Calculated properties

## melt-quenched amorphous Ga₀.₅In₀.₄₃Zn₀.₀₇O₁.₄₇
r2SCAN+rVV10 results
remark: a learned potential made the glass; this method failed its lab check; its conductivities tend to be low
Allen-Feldman thermal conductivity (600 K): 0.888 W/(m K)

## melt-quenched amorphous Al₀.₄₅Ti₀.₃Hf₀.₂₅O₁.₇₇₅
r2SCAN+rVV10 results
remark: a learned potential made the glass; this method failed its lab check; its conductivities tend to be low
Allen-Feldman thermal conductivity (600 K): 1.25 W/(m K)

## melt-quenched amorphous Ti₀.₅₁Ta₀.₂₄Te₀.₂₅O₂.₁₂
r2SCAN+rVV10 results
remark: a learned potential made the glass; this method failed its lab check; its conductivities tend to be low
Allen-Feldman thermal conductivity (100 K): 0.384 W/(m K)
Allen-Feldman thermal conductivity (150 K): 0.544 W/(m K)
Allen-Feldman thermal conductivity (200 K): 0.662 W/(m K)
Allen-Feldman thermal conductivity (250 K): 0.747 W/(m K)
Allen-Feldman thermal conductivity (400 K): 0.888 W/(m K)
Allen-Feldman thermal conductivity (500 K): 0.934 W/(m K)

## melt-quenched amorphous Si₀.₆₃Sr₀.₂₁K₀.₁₆O₁.₅₅
r2SCAN+rVV10 results
remark: a learned potential made the glass; this method failed its lab check; its conductivities tend to be low
Allen-Feldman thermal conductivity (600 K): 0.756 W/(m K)

## melt-quenched amorphous Ge₀.₂₅Sb₀.₁₈Se₀.₅₇
r2SCAN+rVV10 results
remark: a learned potential made the glass; this method failed its lab check; its conductivities tend to be low
Allen-Feldman thermal conductivity (100 K): 0.148 W/(m K)
Allen-Feldman thermal conductivity (150 K): 0.157 W/(m K)
Allen-Feldman thermal conductivity (200 K): 0.161 W/(m K)
Allen-Feldman thermal conductivity (250 K): 0.163 W/(m K)
Allen-Feldman thermal conductivity (400 K): 0.165 W/(m K)
Allen-Feldman thermal conductivity (500 K): 0.166 W/(m K)

## melt-quenched amorphous Ge₀.₃₃As₀.₃Sb₀.₀₆Te₀.₃₁
r2SCAN+rVV10 results
remark: a learned potential made the glass; this method failed its lab check; its conductivities tend to be low
Allen-Feldman thermal conductivity (600 K): 0.176 W/(m K)

## melt-quenched amorphous Ti₀.₈₈Sr₀.₁₂O₁.₈₈
r2SCAN+rVV10 results
remark: a learned potential made the glass; this method failed its lab check; its conductivities tend to be low
Allen-Feldman thermal conductivity (600 K): 1.31 W/(m K)

## melt-quenched amorphous Al₀.₇₈Hf₀.₂₂O₁.₆₁
r2SCAN+rVV10 results
remark: a learned potential made the glass; this method failed its lab check; its conductivities tend to be low
Allen-Feldman thermal conductivity (600 K): 1.37 W/(m K)

## amorphous Si67Al33 oxynitride with 39% N
r2SCAN+rVV10 results
remark: a learned potential made the glass; this method failed its lab check; its conductivities tend to be low
Allen-Feldman thermal conductivity (600 K): 1.52 W/(m K)

## melt-quenched amorphous As₀.₀₅Te₀.₃₂Se₀.₆₃
r2SCAN+rVV10 results
remark: a learned potential made the glass; this method failed its lab check; its conductivities tend to be low
Allen-Feldman thermal conductivity (100 K): 0.133 W/(m K)
Allen-Feldman thermal conductivity (150 K): 0.138 W/(m K)
Allen-Feldman thermal conductivity (200 K): 0.140 W/(m K)
Allen-Feldman thermal conductivity (250 K): 0.141 W/(m K)
Allen-Feldman thermal conductivity (400 K): 0.142 W/(m K)
Allen-Feldman thermal conductivity (500 K): 0.142 W/(m K)

## melt-quenched amorphous Ge₀.₁₄Sb₀.₃₃Se₀.₅₃
r2SCAN+rVV10 results
remark: a learned potential made the glass; this method failed its lab check; its conductivities tend to be low
Allen-Feldman thermal conductivity (100 K): 0.145 W/(m K)
Allen-Feldman thermal conductivity (150 K): 0.153 W/(m K)
Allen-Feldman thermal conductivity (200 K): 0.156 W/(m K)
Allen-Feldman thermal conductivity (250 K): 0.158 W/(m K)
Allen-Feldman thermal conductivity (400 K): 0.160 W/(m K)
Allen-Feldman thermal conductivity (500 K): 0.160 W/(m K)

## melt-quenched amorphous As₀.₃₂Sb₀.₃₁Te₀.₃₇
r2SCAN+rVV10 results
remark: a learned potential made the glass; this method failed its lab check; its conductivities tend to be low
Allen-Feldman thermal conductivity (100 K): 0.142 W/(m K)
Allen-Feldman thermal conductivity (150 K): 0.148 W/(m K)
Allen-Feldman thermal conductivity (200 K): 0.150 W/(m K)
Allen-Feldman thermal conductivity (250 K): 0.151 W/(m K)
Allen-Feldman thermal conductivity (400 K): 0.152 W/(m K)
Allen-Feldman thermal conductivity (500 K): 0.152 W/(m K)

## melt-quenched amorphous Ge₀.₄₆S₀.₅₄
r2SCAN+rVV10 results
remark: a learned potential made the glass; this method failed its lab check; its conductivities tend to be low
Allen-Feldman thermal conductivity (100 K): 0.202 W/(m K)
Allen-Feldman thermal conductivity (150 K): 0.227 W/(m K)
Allen-Feldman thermal conductivity (200 K): 0.239 W/(m K)
Allen-Feldman thermal conductivity (250 K): 0.245 W/(m K)
Allen-Feldman thermal conductivity (400 K): 0.253 W/(m K)
Allen-Feldman thermal conductivity (500 K): 0.255 W/(m K)

## amorphous Al43Ti36Hf21 oxide
r2SCAN+rVV10 results
remark: a learned potential made the glass; this method failed its lab check; its conductivities tend to be low
Allen-Feldman thermal conductivity (100 K): 0.436 W/(m K)
Allen-Feldman thermal conductivity (150 K): 0.675 W/(m K)
Allen-Feldman thermal conductivity (200 K): 0.862 W/(m K)
Allen-Feldman thermal conductivity (250 K): 1.00 W/(m K)
Allen-Feldman thermal conductivity (400 K): 1.24 W/(m K)
Allen-Feldman thermal conductivity (500 K): 1.31 W/(m K)

## melt-quenched amorphous Ge₀.₁₉As₀.₁₇Se₀.₆₄
r2SCAN+rVV10 results
remark: a learned potential made the glass; this method failed its lab check; its conductivities tend to be low
Allen-Feldman thermal conductivity (100 K): 0.121 W/(m K)
Allen-Feldman thermal conductivity (150 K): 0.130 W/(m K)
Allen-Feldman thermal conductivity (200 K): 0.134 W/(m K)
Allen-Feldman thermal conductivity (250 K): 0.136 W/(m K)
Allen-Feldman thermal conductivity (400 K): 0.138 W/(m K)
Allen-Feldman thermal conductivity (500 K): 0.139 W/(m K)

## melt-quenched amorphous As₀.₂₈Te₀.₆₅Se₀.₀₇
r2SCAN+rVV10 results
remark: a learned potential made the glass; this method failed its lab check; its conductivities tend to be low
Allen-Feldman thermal conductivity (100 K): 0.123 W/(m K)
Allen-Feldman thermal conductivity (150 K): 0.127 W/(m K)
Allen-Feldman thermal conductivity (200 K): 0.129 W/(m K)
Allen-Feldman thermal conductivity (250 K): 0.130 W/(m K)
Allen-Feldman thermal conductivity (400 K): 0.130 W/(m K)
Allen-Feldman thermal conductivity (500 K): 0.131 W/(m K)